Calculated properties

Al7P6As in Imm2, Mg substituting for Al (site 1 of 4), 1 in 14; PET-OMat-S (machine-learned potential); substitution energy: 0.99 eV
orthorhombic Pd₃Ag₁₃ in Amm2, lithium at the palladium position (next to 11 Ag and 1 Pd), 1 in 6; r²SCAN; substitution energy: -0.14 eV
Hg3Se2Te in Pmm2, In substituting for Hg (site 4 of 4), 1 in 12; AM05 (remark: doubtful: it includes the strain energy of another functional's geometry); substitution energy: -0.40 eV
trigonal Mg₆IrBi₂ in P31m, silver at the iridium position, 1 in 6; MACE-MPA-0 (machine-learned potential); substitution energy: 0.84 eV
rhombohedral RbK₂SbBr₆ in R3, selenium at the bromine position (site 2 of 2), 1 in 18; r2SCAN+D3(BJ)-ATM (remark: doubtful: it includes the strain energy of another functional's geometry); substitution energy: 2.46 eV
NaMg2AlS4 in I-42m, In substituting for Al, 1 in 8; GGA-PBEsol; substitution energy: 1.49 eV
hexagonal LaPtAs in P6₃/mmc, zinc at the arsenic position, 1 in 12; vdW-DF-cx (remark: doubtful: it includes the strain energy of another functional's geometry); substitution energy: 1.61 eV
hexagonal Sc₃Co₂In₄ in P-6, iron at the cobalt position (6-fold site), 1 in 6; rVV10; substitution energy: 0.57 eV
orthorhombic Pb₅Se₂Te₃ in Fmmm, gold at the lead position (next to 5 Se and 1 Te), 1 in 15; SCAN+rVV10 (remark: doubtful: it includes the strain energy of another functional's geometry); substitution energy: 1.84 eV
Ga7AlTe2Se6 in P3m1, In substituting for Ga (site 3 of 7), 1 in 28; r2SCAN+D3(BJ)-ATM; substitution energy: 0.10 eV
cubic perovskite strontium ferrate(IV), aluminum at the iron position, 1 in 8; r2SCAN+rVV10 (remark: doubtful); substitution energy: -3.35 eV
monoclinic Ti₃B₄ in C2/m, chlorine at the boron position (9-fold site), 1 in 20; PET-OMAD-S (machine-learned potential); substitution energy: 2.40 eV